First-principles data

PBEsol+SOC predicts that AlCrF₆(112̄0) surface (R3̄) (5.0 Å film) (remark: doubtful: it includes the strain energy of another functional's geometry) has a surface energy of 0.91 J/m2.